Calculations on randomly placed C atoms on N sites in TaN (tantalum nitride) [No. 225] (defect-to-lattice-site ratio 12.0:100, corresponding to 24% of the nitrogen positions) with PBEsol (remark: the perfect host distorts too) yield a minimum C–C nearest-neighbor distance of 3.02 Å, a d_min(C–N) of 2.93 Å, a d_min(C–Ta) of 2.12 Å, a minimum N–N nearest-neighbor distance of 2.79 Å, a d_min(N–Ta) of 2.11 Å and a minimum Ta–Ta nearest-neighbor distance of 2.78 Å.